According to HSE06-D3(BJ)//r²SCAN+rVV10, the reaction O-H* + HfCl4 → O-HfCl3* + HCl at a full inhibitor layer of CF3COOH (bound by CF3COOH + OH* → C2O2F3* + H2O; 3.4 per nm²), less one molecule per cell, on amorphous SiO₂ surface bearing 4.1 OH groups per nm² (1.45 nm² supercell) (remark: not checked against measurements; one patch of a glass that a learned potential made; the slab has a lower form) has a transition-state energy referenced to the reactants at infinite separation of -0.33 eV, a surface reaction barrier starting from the adsorbed state of 0.58 eV, a ΔE‡ shift of the TS level by the inhibitor (inhibited − uninhibited, best site on each) of 0.40 eV, an E(adsorbed products) − E(separated reactants) of -0.45 eV and an energy of the separated products relative to the separated reactants of -0.46 eV.